Simulation summary

[HSE06 hybrid DFT] LiLa2O3H (Immm, no. 71): E_f = -2.7 eV/atom
[r2SCAN meta-GGA] Pt5In (P-62m, no. 189), ε_biax = +1.6% in the (0001) plane, all other strains zero: mean nearest-neighbour distance = 2.822 Å, min. Pt–1NN distance = 2.802 Å, distance from platinum to the furthest atom in its first coordination sphere = 2.983 Å
[HSE06 hybrid DFT] LiZnSbO4 (I-4): E_f = -1.5 eV/atom
[SevenNet-l3i5+D3(BJ) (machine-learned potential)] LaY3O4Br2I2 (I4mm, no. 107): cell volume per atom = 23 Å³ per atom
[GGA-PBEsol] MgLa2SiO6 (I4/m, no. 87): frequency of the lowest Γ-point optical mode (negative values denote imaginary frequencies) = -37.36 cm^-1, mean high-frequency relative permittivity = 4.754, static refractive index n(0) averaged over directions = 2.180, Δn (n_e − n_o) = 0.039
[TM] Pd9AlIn2 (Immm, no. 71), +2.4% isotropic strain within the (001) plane: density of states N(E) averaged over approximately E_F ± 0.4 eV = 0.572 states/eV per atom
[r²SCAN+D3(BJ)] Bi2Te3-type In2Te3, -1.2% [0001] uniaxial strain (remark: without LO-TO splitting): maximum zone-center phonon frequency (no LO-TO splitting) = 154 cm^-1
[OFR2] Ga2AlPAs2 (P3m1, no. 156), +0.75% isotropic strain within the (0001) plane: theoretical band gap E_g = 1.2 eV